Calculated properties

Crystal	Space group	Theory	Result
Na2BaSrAs2	P-4m2	HISS	elastic constant C13 15.69 GPa; elastic constant C33 59.03 GPa; elastic constant C44 10.65 GPa; Hill-averaged Poisson ratio 0.291; longitudinal acoustic velocity (polycrystalline average) 3.751 km s⁻¹; transverse acoustic velocity vT in polycrystalline form 2.037 km s⁻¹
VRuCo2	P4/mmm	r2SCAN meta-GGA	elastic constant C13 205.7 GPa; elastic constant C33 426.5 GPa; elastic constant C44 206.8 GPa; Hill-averaged Poisson ratio 0.274; longitudinal acoustic velocity (polycrystalline average) 7.040 km s⁻¹; transverse acoustic velocity vT in polycrystalline form 3.929 km s⁻¹
Ti3In2	R-3m	GGA-PBEsol	elastic constant C13 56.62 GPa; elastic constant C33 186.3 GPa; elastic constant C44 60.70 GPa; maximum local spin moment 0.638 Bohr magnetons; Hill-averaged Poisson ratio 0.344; longitudinal acoustic velocity (polycrystalline average) 4.854 km s⁻¹
CaSr2As2	P-3m1	DFT-LDA	elastic constant C13 28.95 GPa; elastic constant C33 59.40 GPa; elastic constant C44 29.02 GPa; Hill-averaged Poisson ratio 0.317; longitudinal acoustic velocity (polycrystalline average) 4.027 km s⁻¹; transverse acoustic velocity vT in polycrystalline form 2.084 km s⁻¹
Be3Zn3S4Te2	P3m1	GGA-PBEsol	elastic constant C13 37.25 GPa; elastic constant C33 153.4 GPa; elastic constant C44 33.10 GPa; Hill-averaged Poisson ratio 0.271; longitudinal acoustic velocity (polycrystalline average) 5.370 km s⁻¹; transverse acoustic velocity vT in polycrystalline form 3.008 km s⁻¹
Li2TlAsI6	R-3	HSE06 hybrid DFT	elastic constant C13 5.64 GPa; elastic constant C33 14.19 GPa; elastic constant C44 5.13 GPa; Hill-averaged Poisson ratio 0.252; longitudinal acoustic velocity (polycrystalline average) 2.111 km s⁻¹; transverse acoustic velocity vT in polycrystalline form 1.216 km s⁻¹
ZrSn5N8	R-3m	GGA-PBEsol	elastic constant C13 104.4 GPa; elastic constant C33 311.4 GPa; elastic constant C44 82.20 GPa; Hill-averaged Poisson ratio 0.282; longitudinal acoustic velocity (polycrystalline average) 6.516 km s⁻¹; transverse acoustic velocity vT in polycrystalline form 3.590 km s⁻¹
LaAuGa2	R-3m	GGA-PBEsol	elastic constant C13 54.79 GPa; elastic constant C33 94.11 GPa; elastic constant C44 49.90 GPa; polarization-averaged intraband plasma energy 4.449 eV; in-plane Drude plasma frequency 4.765 eV; Drude plasma energy ħω_p along the c axis 3.735 eV
ZnGeN2	R-3m	GGA-PBEsol	elastic constant C13 93.89 GPa; elastic constant C33 422.2 GPa; elastic constant C44 55.48 GPa; Hill-averaged Poisson ratio 0.295; longitudinal acoustic velocity (polycrystalline average) 6.952 km s⁻¹; transverse acoustic velocity vT in polycrystalline form 3.748 km s⁻¹
BaSrSeTe	R3m	WC	elastic constant C13 29.17 GPa; elastic constant C33 59.56 GPa; elastic constant C44 32.36 GPa; Hill-averaged Poisson ratio 0.257; longitudinal acoustic velocity (polycrystalline average) 3.721 km s⁻¹; transverse acoustic velocity vT in polycrystalline form 2.127 km s⁻¹
NbPt2	I4/mmm	HSEsol	elastic constant C13 186.8 GPa; elastic constant C33 518.3 GPa; elastic constant C44 102.7 GPa; Hill-averaged Poisson ratio 0.355
Sr3ZnN2O	P4/mmm	GGA-PBEsol	elastic constant C13 41.95 GPa; elastic constant C33 193.4 GPa; elastic constant C44 30.15 GPa; Hill-averaged Poisson ratio 0.265; longitudinal acoustic velocity (polycrystalline average) 5.292 km s⁻¹; transverse acoustic velocity vT in polycrystalline form 2.992 km s⁻¹
Ca4GeS5	I4	GGA-PBEsol	elastic constant C13 19.26 GPa; elastic constant C33 132.0 GPa; elastic constant C44 28.26 GPa; Hill-averaged Poisson ratio 0.232; longitudinal acoustic velocity (polycrystalline average) 6.097 km s⁻¹; transverse acoustic velocity vT in polycrystalline form 3.602 km s⁻¹
Zr2ZnIn	I4/mmm	GGA-PBEsol	elastic constant C13 89.90 GPa; elastic constant C33 151.5 GPa; elastic constant C44 89.49 GPa; polarization-averaged intraband plasma energy 4.541 eV; in-plane Drude plasma frequency 5.051 eV; Drude plasma energy ħω_p along the c axis 3.292 eV
HfZn2Ge	P4/mmm	GGA-PBEsol	elastic constant C13 79.20 GPa; elastic constant C33 158.5 GPa; elastic constant C44 63.50 GPa; polarization-averaged intraband plasma energy 6.669 eV; in-plane Drude plasma frequency 6.836 eV; Drude plasma energy ħω_p along the c axis 6.322 eV
B3AlP2Sb2	P3m1	HISS	elastic constant C13 36.38 GPa; elastic constant C33 309.7 GPa; elastic constant C44 73.87 GPa; Hill-averaged Poisson ratio 0.190; Vickers hardness predicted by an empirical model 13.94 GPa; longitudinal acoustic velocity (polycrystalline average) 7.300 km s⁻¹
Mg3Cd2ZnTe6	P3m1	GGA-PBEsol	elastic constant C13 26.87 GPa; elastic constant C33 68.13 GPa; elastic constant C44 10.89 GPa; Hill-averaged Poisson ratio 0.350; longitudinal acoustic velocity (polycrystalline average) 3.451 km s⁻¹; transverse acoustic velocity vT in polycrystalline form 1.658 km s⁻¹
Ba2NI	R-3m	GGA-PBEsol	elastic constant C13 26.96 GPa; elastic constant C33 78.06 GPa; elastic constant C44 21.23 GPa; Hill-averaged Poisson ratio 0.306; longitudinal acoustic velocity (polycrystalline average) 3.372 km s⁻¹; transverse acoustic velocity vT in polycrystalline form 1.781 km s⁻¹
Zr8Fe3Ge	P422	GGA-PBEsol	elastic constant C13 89.17 GPa; elastic constant C33 135.3 GPa; elastic constant C44 18.46 GPa; maximum local spin moment 1.163 Bohr magnetons; Hill-averaged Poisson ratio 0.395; longitudinal acoustic velocity (polycrystalline average) 4.485 km s⁻¹
CaAlBiO	P63mc	GGA-PBEsol	elastic constant C13 25.58 GPa; elastic constant C33 80.61 GPa; elastic constant C44 27.08 GPa; Hill-averaged Poisson ratio 0.257; longitudinal acoustic velocity (polycrystalline average) 4.063 km s⁻¹; transverse acoustic velocity vT in polycrystalline form 2.324 km s⁻¹
Y2AgCu	P4/mmm	HSE06 hybrid DFT	elastic constant C13 46.40 GPa; elastic constant C33 109.0 GPa; elastic constant C44 35.28 GPa; Hill-averaged Poisson ratio 0.288; longitudinal acoustic velocity (polycrystalline average) 4.189 km s⁻¹; transverse acoustic velocity vT in polycrystalline form 2.284 km s⁻¹
BaAuAs	P-6m2	GGA-PBEsol	elastic constant C13 27.99 GPa; elastic constant C33 83.14 GPa; elastic constant C44 26.25 GPa; Hill-averaged Poisson ratio 0.271; longitudinal acoustic velocity (polycrystalline average) 3.472 km s⁻¹; transverse acoustic velocity vT in polycrystalline form 1.945 km s⁻¹
Sr4PbSe5	I4/m	GGA-PBEsol	elastic constant C13 14.68 GPa; elastic constant C33 113.0 GPa; elastic constant C44 19.04 GPa; Hill-averaged Poisson ratio 0.252; longitudinal acoustic velocity (polycrystalline average) 3.967 km s⁻¹; transverse acoustic velocity vT in polycrystalline form 2.286 km s⁻¹
CdGaAsS	R3m	GGA-PBEsol	elastic constant C13 39.18 GPa; elastic constant C33 127.2 GPa; elastic constant C44 24.67 GPa; Hill-averaged Poisson ratio 0.303; longitudinal acoustic velocity (polycrystalline average) 4.528 km s⁻¹; transverse acoustic velocity vT in polycrystalline form 2.405 km s⁻¹